When the point defect O_i in β-Si3N4 (No. 176) (neutral charge state) is calculated with DFT-HSE06, the d(O–N) to the closest N atom is 1.49 angstrom, the spring constant for stretching between oxygen and the closest nitrogen atom is 22.0 eV/Å², the d(O–Si) to the closest Si atom is 1.79 angstrom and the spring constant for stretching between oxygen and the closest silicon atom is 8.5 eV/Å².

When the point defect O_i in wurtzite GaN (No. 186) (net charge -2 e) is calculated with DFT-r2SCAN, the oxygen–nitrogen separation for the 4th to 6th closest neighbouring nitrogen atoms is 2.51 angstrom and the O–N stretching force constant for the 4th to 6th nearest N atoms is 5.9 eV/Å².